DFT results

According to PBEsol, the (100) surface of SrTeF$_{6}$ (C2/m) (4.5 Å thin film) has an EA of 2.8 eV.